DFT results

Compound & Case & Method & Remark & Ground-state charge state in the p-type limit (E$_{F}$ at the Si VBM) [e] & Charge state of lowest formation energy at the Si conduction band minimum [e] \\
\hline
an O vacancy with added H near the interface of HfO2/SiO2 on Si(001) & 0.1 Å into the amorphous SiO2 from interface 1, the upper (001) face of Si against SiO2 & HISS & one site in one model; shallow levels aren't counted & 1 & -1 \\